crystal	space group	case	theory	remark	result
rhombohedral TiGeO3	R-3	temperature: 300, mass of: Ti, mass: 91.2	Boltzmann equation in r2SCAN+U+rVV10, with Ti's mass set to 91.2	-	r2SCAN+U Boltzmann-transport lattice thermal conductivity κ_lat at room temperature, averaged over x, y and z, with the mass of one element artificially changed 10.78 W/(m K); r2SCAN+U BTE mean phonon thermal conductivity κ_ph at room temperature with no isotope disorder and the mass of one element substituted 10.87 W/(m K); average phonon linewidth-to-frequency ratio at room temperature from the r2SCAN+U Boltzmann transport equation with the mass of one element modified 3.61 %; fraction of κ_L due to wave-like tunneling at room temperature from the r2SCAN+U Boltzmann transport equation with one element's atomic mass altered 3.39 %; 4ph share of the total scattering rate of heat-carrying phonons at room temperature (r2SCAN+U phonon BTE, mass substitution on one element) 8.3 %; phonon mean free path at 50% cumulative lattice thermal conductivity at room temperature (BTE, r2SCAN+U, one element's mass changed) 175.6 nm
KCrO2	P63/mmc	temperature: 300, mass of: K, mass: 6.9	Boltzmann equation in r2SCAN+U, with K's mass set to 6.9	without scattering by spins	r2SCAN+U Boltzmann-transport lattice thermal conductivity κ_lat at room temperature, averaged over x, y and z, with the mass of one element artificially changed 30.12 W/(m K); largest eigenvalue of the κ_l tensor at room temperature (Peierls–Boltzmann equation, r2SCAN+U, mass of one species rescaled) 40.15 W/(m K); lowest directional κ_L at room temperature (r2SCAN+U, phonon BTE, one element's mass altered) 10.06 W/(m K); lattice thermal conductivity anisotropy ratio κ_max/κ_min at room temperature (BTE, r2SCAN+U, one element's mass changed) 3.99; r2SCAN+U BTE mean phonon thermal conductivity κ_ph at room temperature with no isotope disorder and the mass of one element substituted 30.95 W/(m K); r²SCAN+U phonon BTE thermal conductivity in the a direction at room temperature with a modified mass for one atomic species 40.15 W/(m K)
orthorhombic Gd3YV4O16	C222	temperature: 300, grain: 20, mass of: Y, mass: 157.2	Boltzmann equation in r2SCAN+U, with Y's mass set to 157.2	without scattering by spins	r2SCAN+U Boltzmann-transport lattice thermal conductivity κ_lat at room temperature, averaged over x, y and z, with the mass of one element artificially changed 6.88 W/(m K); largest eigenvalue of the κ_l tensor at room temperature (Peierls–Boltzmann equation, r2SCAN+U, mass of one species rescaled) 7.58 W/(m K); lowest directional κ_L at room temperature (r2SCAN+U, phonon BTE, one element's mass altered) 6.42 W/(m K); lattice thermal conductivity anisotropy ratio κ_max/κ_min at room temperature (BTE, r2SCAN+U, one element's mass changed) 1.18; r2SCAN+U BTE mean phonon thermal conductivity κ_ph at room temperature with no isotope disorder and the mass of one element substituted 6.90 W/(m K); r²SCAN+U phonon BTE thermal conductivity in the a direction at room temperature with a modified mass for one atomic species 7.58 W/(m K)
orthorhombic RaCr2O6	Cmcm	temperature: 300, mass of: Ra, mass: 137.3	Boltzmann equation in r2SCAN+U, with Ra's mass set to 137.3	without scattering by spins	r2SCAN+U Boltzmann-transport lattice thermal conductivity κ_lat at room temperature, averaged over x, y and z, with the mass of one element artificially changed 2.55 W/(m K); largest eigenvalue of the κ_l tensor at room temperature (Peierls–Boltzmann equation, r2SCAN+U, mass of one species rescaled) 4.65 W/(m K); lowest directional κ_L at room temperature (r2SCAN+U, phonon BTE, one element's mass altered) 1.36 W/(m K); lattice thermal conductivity anisotropy ratio κ_max/κ_min at room temperature (BTE, r2SCAN+U, one element's mass changed) 3.41; r2SCAN+U BTE mean phonon thermal conductivity κ_ph at room temperature with no isotope disorder and the mass of one element substituted 2.58 W/(m K); r²SCAN+U phonon BTE thermal conductivity in the a direction at room temperature with a modified mass for one atomic species 1.36 W/(m K)
rhombohedral MgNi4O8	R-3m	temperature: 300, mass of: O, mass: 32.0	Boltzmann equation in r2SCAN+U, with O's mass set to 32	without scattering by spins	r2SCAN+U Boltzmann-transport lattice thermal conductivity κ_lat at room temperature, averaged over x, y and z, with the mass of one element artificially changed 23.81 W/(m K); largest eigenvalue of the κ_l tensor at room temperature (Peierls–Boltzmann equation, r2SCAN+U, mass of one species rescaled) 32.21 W/(m K); lowest directional κ_L at room temperature (r2SCAN+U, phonon BTE, one element's mass altered) 7.03 W/(m K); lattice thermal conductivity anisotropy ratio κ_max/κ_min at room temperature (BTE, r2SCAN+U, one element's mass changed) 4.58; r2SCAN+U BTE mean phonon thermal conductivity κ_ph at room temperature with no isotope disorder and the mass of one element substituted 24.58 W/(m K); r²SCAN+U phonon BTE thermal conductivity in the a direction at room temperature with a modified mass for one atomic species 32.21 W/(m K)
trigonal LaBiMn4O12	P-31m	temperature: 300, mass of: La, mass: 209.0	Boltzmann equation in r2SCAN+U, with La's mass set to 209	without scattering by spins	r2SCAN+U Boltzmann-transport lattice thermal conductivity κ_lat at room temperature, averaged over x, y and z, with the mass of one element artificially changed 7.60 W/(m K); largest eigenvalue of the κ_l tensor at room temperature (Peierls–Boltzmann equation, r2SCAN+U, mass of one species rescaled) 9.16 W/(m K); lowest directional κ_L at room temperature (r2SCAN+U, phonon BTE, one element's mass altered) 4.49 W/(m K); lattice thermal conductivity anisotropy ratio κ_max/κ_min at room temperature (BTE, r2SCAN+U, one element's mass changed) 2.04; r2SCAN+U BTE mean phonon thermal conductivity κ_ph at room temperature with no isotope disorder and the mass of one element substituted 7.61 W/(m K); r²SCAN+U phonon BTE thermal conductivity in the a direction at room temperature with a modified mass for one atomic species 9.16 W/(m K)
orthorhombic LiNiSnO4	Imma	temperature: 300, mass of: Sn, mass: 47.9	Boltzmann equation in r2SCAN+U, with Sn's mass set to 47.9	without scattering by spins	r2SCAN+U Boltzmann-transport lattice thermal conductivity κ_lat at room temperature, averaged over x, y and z, with the mass of one element artificially changed 9.68 W/(m K); largest eigenvalue of the κ_l tensor at room temperature (Peierls–Boltzmann equation, r2SCAN+U, mass of one species rescaled) 12.11 W/(m K); lowest directional κ_L at room temperature (r2SCAN+U, phonon BTE, one element's mass altered) 8.45 W/(m K); lattice thermal conductivity anisotropy ratio κ_max/κ_min at room temperature (BTE, r2SCAN+U, one element's mass changed) 1.43; r2SCAN+U BTE mean phonon thermal conductivity κ_ph at room temperature with no isotope disorder and the mass of one element substituted 9.79 W/(m K); r²SCAN+U phonon BTE thermal conductivity in the a direction at room temperature with a modified mass for one atomic species 12.11 W/(m K)
cubic nickel orthogermanate	Fd-3m	temperature: 300, mass of: Ge, mass: 28.1	Boltzmann equation in r2SCAN+U, with Ge's mass set to 28.1	without scattering by spins	r2SCAN+U Boltzmann-transport lattice thermal conductivity κ_lat at room temperature, averaged over x, y and z, with the mass of one element artificially changed 33.81 W/(m K); largest eigenvalue of the κ_l tensor at room temperature (Peierls–Boltzmann equation, r2SCAN+U, mass of one species rescaled) 33.81 W/(m K); lowest directional κ_L at room temperature (r2SCAN+U, phonon BTE, one element's mass altered) 33.81 W/(m K); lattice thermal conductivity anisotropy ratio κ_max/κ_min at room temperature (BTE, r2SCAN+U, one element's mass changed) 1.00; r2SCAN+U BTE mean phonon thermal conductivity κ_ph at room temperature with no isotope disorder and the mass of one element substituted 34.76 W/(m K); r²SCAN+U phonon BTE thermal conductivity in the a direction at room temperature with a modified mass for one atomic species 33.81 W/(m K)